DFT results

NpAs (space group Fm-3m), (001) surface, 8.6 Å film by GGA-PBEsol => work function 3.66 eV
Ni5Zn2As(100) slab (space group I4/mmm, tetragonal), t_film = 7.2 Å by r2SCAN+rVV10 => work function 4.77 eV